We ran HSE06 hybrid DFT on Cd<sub>Si</sub> in 4H-CSi (4H polytype, charge +1, spin 3/2, on the hexagonal site of Si, about C3v symmetry) and found that its total spin population on the C atoms is 2.65 electrons, its total spin population on the Cd atoms is 0.23 electrons and its total spin population on the Si atoms is 0.13 electrons. We ran RPBE on rescaled r2SCAN geometries on P bound to the Ir vacancy in IrO<sub>2</sub> (No. 136) (P next to 6 O, including the vacancy's formation, P taken from PH3 with release of H2, removed Ir referred to the pure element) (remark: not checked against measurements) and found that its E<sub>sol</sub> (no ZPE) is -1.25 eV and its solution energy including r2SCAN zero-point energy is -1.40 eV. When Ge on Zr's site next to Si on Zr's site in monoclinic ZrO2 (P21/c) (charge -2, atom: Si with 4 O at 1.62 to 1.69 Å, part of the defect) is calculated with r2SCAN meta-GGA, the QTAIM atomic charge of Si in the ground state is 3.18 e. We ran DFT-LDA on ZrO<sub>2</sub> (polar orthorhombic Pca2₁) doped with Nd on 6.25% of the cation sublattice and charge-balanced by vacancies on 1.56% of O sites (clamped to the polar phase's (111) plane at +2% biaxial strain, in its own lowest orientation, one quasi-random Zr30Nd2O63 cell) (remark: not checked against measurements) and found that its energy referenced to the polar Pca21 film is 0.0 meV per formula unit. We ran r2SCAN+rVV10 on ClF<sub>3</sub>(ads) on Si<sub>0.5</sub>Ge<sub>0.5</sub>(100)-(2×1)-Cl, with two Cl per dimer, one on each atom (coverage 0.82 per nm², intact) (remark: one random arrangement of the alloy; at best metastable, as a reacted form is lower in r2SCAN+rVV10) and found that its net charge of the adsorbed species by Bader partitioning is -0.18 e and its adsorption-induced vacuum level shift is 0.02 eV. When tin as a solute on the (111) face of Co (No. 225) (unreconstructed, with the B step (close-packed, with a triangular microfacet), on the vicinal (332) surface with terraces 11.3 Å wide, one Sn per 7.3 Å of step, with Sn in place of a step-edge Co atom) is calculated with DFT (PBEsol), the atomic magnetic moment of tin is 0.1 Bohr magnetons. When a Ga atom (bonded to 4 O; 3.57 Å from the defect) at an O vacancy holding one H (charge +1; as H on metal; the missing O was bonded to 3 Ga and 1 Zn; nearest metals Ga at 1.7 Å, Ga at 2.1 Å, Ga at 2.3 Å, Zn at 2.8 Å and Ga at 3.5 Å) in amorphous Ga-Zn-O with Ga:Zn = 5:1 is calculated with r2SCAN meta-GGA (remark: not checked against measurements; a learned potential made the glass; without the cell's charged background, about 0.2 eV higher per unit of positive charge; with the core hole its sign may differ), the Ga 1s binding energy shift in the initial-state approximation, relative to the Ga mean in the pristine film is 0.35 eV and the Ga 1s binding energy shift without final-state effects, relative to the same atom in the absence of the defect is 0.50 eV. We ran rev-vdW-DF2 on gaseous C16H41N3Si3 (SMILES CC(C)N=C(N(C(C)C)[Si](C)(C)C)N([Si](C)(C)C)[Si](C)(C)C) (from the crystal with space group P-1, 2 formula units per primitive cell) and found that its lowest normal-mode frequency (harmonic) is 29 cm^-1. When the first transition state for breaking the Si-N bond of the cluster SiF<sub>3</sub>-NHSiF<sub>3</sub> (modelling silicon nitride) by water in aqueous solution (3 further explicit waters, in pure water, associative path; at this point: Si-O forms) is calculated with ωB97M-V/SMD//B3LYP-D4, the Wiberg bond index of the Si–N bond to the leaving group is 0.78, the IAO net charge q(Si) of the central atom is 2.07 e, the IAO charge on the leaving N is -1.23 e and the Si-O Wiberg bond order (forming bond) is 0.11. We ran DD-PBE0 + transition-state theory with r2SCAN prefactors on oxygen vacancy (V_O) in amorphous indium zinc oxide with In:Zn = 1:2 (mean over sites) (remark: a learned potential made the glass; not checked against measurements) and found that its log₁₀ Γ<sub>v</sub> (Γ<sub>v</sub> in s⁻¹), minimum-barrier vacancy hop, charge +2, T = 100 °C is 6.0, its log₁₀ Γ<sub>v</sub> (Γ<sub>v</sub> in s⁻¹), minimum-barrier vacancy hop, charge +2, T = 250 °C is 8.0 and its log₁₀ Γ<sub>v</sub> (Γ<sub>v</sub> in s⁻¹), minimum-barrier vacancy hop, charge +2, T = 400 °C is 9.2. We ran r2SCAN on r2SCAN+rVV10 geometries on one Kr atom in amorphous phase of Al<sub>3</sub>O<sub>3</sub>N (at one cell's lowest site, centred 2.11 Å from the nearest atom of the undisturbed glass, closest contact Kr to O 2.55 Å) (remark: not checked against measurements; a learned potential made the glass) and found that its E(host + dissolved gas) − E(host) − E(free gas) is 3.18 eV. When Ta on Al's site near the interface of amorphous Al2O3 on amorphous InGa3Zn2O8 (0.1 Å into the amorphous InGa3Zn2O8 from interface 1, at a site bonded to 5 O) is calculated with r2SCAN meta-GGA (remark: one site in one model; shallow levels aren't counted), the stable charge q between the valence and conduction band edges of a-InGa<sub>3</sub>Zn<sub>2</sub>O<sub>8</sub> is 2 e. We ran r2SCAN + a Boltzmann size-effect model on CaIn<sub>4</sub>Ni (No. 63) ((011) top surface, current in that plane and perpendicular to [100], single crystal with fully diffuse surfaces) (remark: not checked against measurements; its bulk resistivity comes from a calculation that missed its lab check) and found that its 295 K resistivity of a square nanowire, 5 nm × 5 nm cross-section is 65.2 uOhm cm, its 295 K resistivity of a square nanowire, 10 nm × 10 nm cross-section is 42.2 uOhm cm and its 295 K resistivity of a square nanowire, 20 nm × 20 nm cross-section is 30.7 uOhm cm. We ran RPBE//rev-vdW-DF2 on the reaction Ti(N(CH3)2)2Cl2* + SiH3* → Ti(N(CH3)2)2Cl* + SiH3Cl* on Si/Ti-terminated Ti5Si3(0001) (remark: this method puts whole depositions too far uphill; the program warned about an electronic state) and found that its ΔE<sub>r</sub> (each adsorbed species calculated separately) is 0.07 eV. When Si solutes at the symmetric Σ3 (111)[1-10] tilt boundary in bcc W (1.44 solute atoms per nm²) is calculated with RPBE (remark: the same calculation in r2SCAN missed its lab check), the E<sub>seg</sub> at the most stable site (reference: most stable site in bulk W, negative = bound) is -1.44 eV. We ran r2SCAN ΔSCF on r2SCAN+rVV10 geometries on a Sb atom (in C2H5OSb; bonded to O, and to 2 O of the surface) of the adsorbed product of the step O-H* + O-Sb(OEt)2* → (O)2Sb(OEt)* + EtOH (earlier: Sb(OEt)3 binds at O-H and loses OEt as EtOH) on amorphous SiO<sub>2</sub> bearing 4.1 OH groups per square nanometer (coverage 0.69 per nm²) (remark: not checked against measurements; one small patch, and a learned potential made the glass; the surface is metastable, as it has a lower form; the product may have lower forms; less sure, as electrons probably drifted into a level that the hole pulls down) and found that its core-level Sb 3d5/2 binding-energy shift (relative to Sb bonded to 3 O in gaseous Sb(OEt)3) is 0.51 eV and its final-state (screening) part of the Sb 3d5/2 shift (relative to Sb bonded to 3 O in gaseous Sb(OEt)3) is -0.48 eV. We ran DD-r2SCAN on Pd on Sn's site in rutile SnO2 (P42/mnm) (in its lowest form at each charge) (remark: the supercell may bias an open shell's anisotropy; not checked against measurements) and found that its sensitivity of the defect formation energy to biaxial tensile strain in the (001) plane, charge state -1, electron chemical potential at the VBM is 32 meV/% and its dE_f/dε (uniaxial stress ∥ [100], tensile ε > 0, q = -1, E<sub>F</sub> = E<sub>VBM</sub>) is 6 meV/%. When a single Si adatom on bare NiAl(110) is calculated with rev-vdW-DF2 (remark: not checked against measurements), the adatom adsorption energy E<sub>ads</sub> (gas-phase atom as zero, negative if bound) is -4.335 eV. When SiH2SiH2 adsorbed on Ni-terminated δ-Ni2Si(100) (axes b < a < c) precovered with 13.4 Si per nm² (1.05 nm² cell) is calculated with RPBE//rev-vdW-DF2 (remark: the same calculation in rev-vdW-DF2 missed its lab check on clean surfaces; the surface itself rearranges), the formation energy with SiH<sub>4</sub>(g) and H<sub>2</sub>(g) as reference states is -0.39 eV and the adsorption energy relative to that on the clean surface (positive = destabilized) is 1.29 eV. When a free-standing (011) slab of polar orthorhombic (Pca21) HfO<sub>2</sub> with 8 cation layers (polar axis c, 1×2 cell, with 3 × (OH⁻ added on the positive face and H⁺ added on the negative face) per 74 Å² cell) is calculated with LDA on r2SCAN+rVV10 geometries (remark: not checked against measurements; it may have no barrier to the lower form; sensitive to the arrangement of H; only metastable), the E<sub>vac</sub>(P+ face) − E<sub>vac</sub>(P− face) is 0.10 eV. We ran DFT (PBEsol) on Sc-doped tetragonal (P42/nmc) Hf<sub>0.25</sub>Zr<sub>0.75</sub>O<sub>2</sub> with Sc on 12.5% of cation sites and compensating vacancies on 3.12% of O sites (stress-free, one quasi-random Zr21Hf7Sc4O62 cell) (remark: the same calculation in r2SCAN+rVV10 missed its lab check) and found that its ε<sub>r</sub>^S (static, mean) is 41.7, its lowest principal static κ at fixed strain is 23.0, its intermediate principal static dielectric constant at constant strain is 45.6 and its largest principal static dielectric constant at fixed strain is 56.4. We ran r2SCAN on r2SCAN+rVV10 geometries on the reaction Si-CH3 + HBr → Si-Br + CH4 of one molecule with one Si-CH3 bond in methylated silica glass (SiCOH) with equal numbers of methyl groups and Si atoms (simulation cell Si<sub>22</sub>C<sub>22</sub>O<sub>33</sub>H<sub>66</sub>) (at one 1.84 Å bond picked as typical, with the attacked Si bonded to 3 O and 1 C, and the leaving C to 3 H and 1 Si at angles of 109°, 112° and 112° to the bond) (remark: the same calculation in r2SCAN+rVV10 missed its lab check on reaction energies; the glass is a bond-switching model) and found that its overall reaction energy from the separated molecule and glass to the reacted glass and gaseous by-product (negative if exothermic) is -0.99 eV. When an S vacancy (charge 0; 1.5 Å into the monolayer WS2 from the interface; nearest its centre are W at 2.3 Å, W at 2.4 Å and W at 2.5 Å) in a stack of amorphous HfO2 on monolayer WS2 is calculated with PBEsol on HSE06+D3(BJ) geometries (remark: atoms' shifts narrowly missed their lab check; one small model of the interface), the defect-induced S 2p core-level binding energy shift (initial-state approximation, mean of 2 atoms at 3.2 Å from the defect centre, higher-valued of 2 groups there) is -0.01 eV, the O 1s ΔBE due to the defect (initial state, single atom, r = 3.4 Å from the defect centre) is 0.00 eV, the W 4f ΔBE due to the defect (initial state, single atom, r = 3.8 Å from the defect centre) is 0.02 eV, the O 1s ΔBE due to the defect (initial state, single atom, r = 3.9 Å from the defect centre) is -0.01 eV, the W 4f ΔBE due to the defect (initial state, single atom, r = 3.9 Å from the defect centre) is 0.03 eV and the Hf 4f ΔBE due to the defect (initial state, single atom, r = 4.0 Å from the defect centre) is 0.01 eV. When MoO2Br2 adsorbed on Mo(110) precovered with 10.7 CO per nm² (1.12 nm² cell) is calculated with rev-vdW-DF2 (remark: this method missed its lab check on clean surfaces; it may split as it lands), the adsorption energy E<sub>ads</sub> (negative = bound) is -1.32 eV and the adsorption energy relative to that on the clean surface (positive = destabilized) is 4.11 eV.